First-principles data

Task: estimate the r2SCAN+rVV10 result for N adatom on clean InP(110) (coverage 0.68 per nm²) (remark: a bond of the surface opens).
Answer: net Bader charge of the adsorbate -1.71 e, vacuum energy level shift on adsorption -0.03 eV and absolute net spin population of the adsorbate from Hirshfeld analysis 0.30 Bohr magnetons

Q: What does r2SCAN+rVV10 give for OH on a Si(100)-(2×1) slab whose dimer atoms each carry one F (coverage 0.85 per nm², intact) (remark: at best metastable, as a reacted form is lower in r2SCAN+rVV10; a bond of the surface opens)?
A: The net Bader charge of the adsorbate is -0.82 e, the vacuum energy level shift on adsorption is -0.44 eV and the absolute net spin population of the adsorbate from Hirshfeld analysis is 0.00 Bohr magnetons.